Simulation summary

ωB97M(2)//PBE0-D3(BJ) gives the gas-phase reaction SiH3(NEt2) + H2O → SiH3(OH) + HNEt2 (remark: not checked against measurements) a reaction enthalpy at 298 K of -41.2 kJ/mol.
ωB97M(2)//PBE0-D3(BJ) gives the gas-phase reaction NH2CH2CH2NH2 → 2 CH2NH2 (remark: not checked against measurements) a reaction enthalpy at 298 K of 318.6 kJ/mol.
ωB97M(2)//PBE0-D3(BJ) gives the gas-phase reaction TaCl4(NEt2) → TaHCl4 + EtN=CHMe (remark: not checked against measurements) a reaction enthalpy at 298 K of 203.2 kJ/mol.
r2SCAN-D4//ωB97X-D3(BJ) predicts that the gas-phase protolysis Co(CH2CHCH2)(CO)3 + HCOOH → Co(HCOO)(CO)3 + CH3CHCH2 (remark: the same calculation in ωB97M-V missed its lab check on transition metals' reaction enthalpies) has an enthalpy of reaction at 298 K of 39.0 kJ/mol.
optB88-vdW//PBE0-D3(BJ) gives the gas-phase reaction Co(Me-amd)2 → Co + CH3NC(CH3)N(CH3)N(CH3)C(CH3)NCH3 (Me-amd: N,N'-dimethylacetamidinate) (remark: not checked against measurements; a ground state's spin is unsure) a reaction enthalpy at 298 K of 428.4 kJ/mol.
ωB97M(2)//PBE0-D3(BJ) gives the gas-phase reaction Hf(NEt2)(OMe)3 → HfH(OMe)3 + EtN=CHMe (remark: not checked against measurements) a reaction enthalpy at 298 K of 167.1 kJ/mol.
PBE0-D3(BJ) gives the gas-phase reaction SiH3(NSi2H6) + NH3 → SiH2(NH2)(NSi2H6) + H2 (NSi2H6: disilylamido) a reaction enthalpy at 298 K of -50.3 kJ/mol and an entropy change of the reaction at 298 K and 1 bar of -18 J/(mol K).
CCSD(T)//PBE0-D3(BJ) gives the gas-phase reaction TiCp2Cl2 + H2O → TiCp2Cl(OH) + HCl (remark: not checked against measurements) a reaction enthalpy at 298 K of 46.0 kJ/mol.
RPBE//PBE0-D3(BJ) predicts that the gas-phase reaction HfF4 → HfF3 + F (remark: not checked against measurements) has a reaction enthalpy at 298 K of 642.9 kJ/mol.
PBE0-D3(BJ) predicts that the gas-phase reaction HN(CH3)2 → CH3NHCH2 + H (remark: not checked against measurements) has a reaction enthalpy at 298 K of 368.1 kJ/mol and a ΔrS(298 K, 1 bar) of 126 J/(mol K).
ωB97M(2)//PBE0-D3(BJ) gives the gas-phase reaction Ru(cymene)(chd) → Ru(cyclo[C(CH3)CHCHC(CHCH3)CHCH])(chd) + CH3 (chd: 1,3-cyclohexadiene, cymene: p-cymene) (remark: not checked against measurements) a reaction enthalpy at 298 K of 338.1 kJ/mol.
r2SCAN-D4//ωB97X-D3(BJ) predicts that the vapor-phase abstraction reaction between CuCl and CH3 that yields a free Cu atom and CH3Cl (remark: the same calculation in ωB97M-V missed its lab check on transition metals' reaction enthalpies) has an enthalpy of reaction at 298 K of 28.6 kJ/mol.
PW6B95-D3(BJ)//ωB97X-D3(BJ) gives the gas-phase ligand exchange Cu(hfac)(vtms) + AlH3 → CuH(vtms) + AlH2(hfac) (hfac: hexafluoroacetylacetonate, vtms: vinyltrimethylsilane, SiC5H12) (remark: not checked against measurements) an enthalpy of reaction at 298 K of -67.8 kJ/mol.
CCSD(T)//PBE0-D3(BJ) predicts that the gas-phase reaction Li(OMe) → LiH + HCHO (remark: not checked against measurements) has a reaction enthalpy at 298 K of 229.0 kJ/mol.
r2SCAN-D4//PBE0-D3(BJ) gives the gas-phase reaction Sn(NEtMe)4 + H2O → Sn(NEtMe)3(OH) + HNEtMe (remark: not checked against measurements) a reaction enthalpy at 298 K of -38.0 kJ/mol.
ωB97M(2)//PBE0-D3(BJ) gives the gas-phase reaction cyclo[C(CHCH3)CHCHCHCH] → cyclo[C(CHCH2)CHCHCHCH] + H a reaction enthalpy at 298 K of 336.5 kJ/mol.